First-principles data

We ran LDA (VWN) on YFeCuNi3 (P-6m2) and found that its density of states within about 0.4 eV of the Fermi level is 0.902 states/eV per atom, its spin polarisation near the Fermi level is -37.46 % and its largest spin moment on one atom is 2.260 μB.
When CsKAl2F8 (P-4m2) (2 + 2 superlattice) is calculated with DFT (r2SCAN), the electron effective mass is 0.56 m_e.
We ran DFT (r2SCAN) on Pb2Sn2TeSSe2 (P4/mmm) (2 + 2 superlattice) and found that its density is 6.918 g/cm³, its mean distance to the nearest neighbour is 3.003 Å, its lattice constant a is 4.347 Å, its lattice constant c is 24.63 Å, its mean distance from S to its 6 nearest neighbours is 3.027 Å and its mean distance from Te to its 6 nearest neighbours is 3.124 Å.
When an isolated sheet of VS2 (vanadium(IV) sulfide) (parallel bilayer, S-on-V stacking) is calculated with DFT-LDA (remark: doubtful), the binding energy of the two layers is 0.338 J/m².
When A-type yttrium sesquioxide (P-3m1) is calculated with DFT (PBE), the electron effective mass is 0.77 m_e.
We ran TPSS on As2 Co2 Sr1 (I4/mmm) (remark: doubtful: it includes the strain energy of another functional's geometry) and found that its formation energy is -0.59 eV/atom.
When Co1 Ni1 Si4 (P4/nmm) (superlattice with 2/2 periodicity) is calculated with DFT (PBE), the density of states within about 0.4 eV of the Fermi level is 0.213 states/eV per atom.
When an isolated sheet of SnS2 (stannic sulfide) is calculated with r²SCAN+D3(BJ), the calculated smallest direct gap is 2.178 eV.
We ran HSEsol on an isolated sheet of As1 Br1 Zn2 (bilayer, one layer rotated by 180°, Br directly above Br) and found that its calculated band gap is 0.53 eV.
We ran WC on Fe1 Mn1 Ni2 (P-6m2) (superlattice with 1/1 periodicity) (remark: doubtful: it includes the strain energy of another functional's geometry) and found that its formation energy is 0.04 eV/atom.
When S2 Se1 Te1 Zn4 (P-4m2) (superlattice with 2/2 periodicity) is calculated with Stillinger-Weber (force field), the volume is 23.0 Å³/atom.
We ran DFT (PBEsol) on Co1 Fe1 Mn1 (I4mm) and found that its volume is 10.9 Å³/atom.
When Cd1 Mg1 O4 Zn2 (Pm) (superlattice with 2/2 periodicity) is calculated with DFT (PBEsol), the density is 5.348 g/cm³, the mean distance to the nearest neighbour is 1.994 Å, the lattice constant a is 5.770 Å, the lattice constant b is 3.330 Å, the lattice constant c is 10.71 Å and the β of the conventional cell is 90.39 °.
When YScAlN3 (P2/m) (1 + 1 superlattice) is calculated with PET-OMAD-S (machine-learned potential), the shear modulus (Hill average) is 130.6 GPa and the Young's modulus (Hill average) is 318.6 GPa.
We ran DFT-LDA on an isolated sheet of WS2 (tungsten(IV) sulfide) and found that its ionization potential is 5.95 eV.
We ran PBE+D3(BJ) on a sheet of Al2SeS and found that its calculated smallest direct gap is 2.700 eV.
We ran r²SCAN+rVV10 on Cs2V2I3Br3 (P-6m2) (1 + 1 superlattice) and found that its magnetic moment is 0.60 μB/atom.
We ran DFT (PBEsol) on Au1 Ge1 Ni1 Pd1 (P3m1) and found that its volume is 14.6 Å³/atom.
We ran PET-MAD-S 1.6+D3(BJ) (machine-learned potential) on S1 Se1 Zr1 (P3m1) and found that its bulk modulus is 35 GPa.
When O4 Si1 Sn1 (Pmn21) is calculated with DFT (PBE), the hole mass (harmonic mean over directions) is 1.602 m_e.
When a sheet of InS (two layers, turned 180°, S over S) is calculated with PBE+D3(BJ), the calculated band gap is 1.55 eV.
We ran DFT (r2SCAN) on Cd2 Hg2 S3 Se1 (Amm2) (superlattice with 1/1 periodicity) (remark: doubtful: it includes the strain energy of another functional's geometry) and found that its formation energy is -0.48 eV/atom.
When an isolated sheet of PbI2 (plumbous iodide) is calculated with SCAN, the electron affinity is 3.81 eV.
When an isolated sheet of Sb1 Sc1 Se1 Te2 (2L, θ = 180°, Te atop Se) is calculated with hybrid DFT (HSE06) (remark: doubtful: the step to a band edge, which was taken from another method's bands, may not hold here), the calculated band gap is 0.00 eV.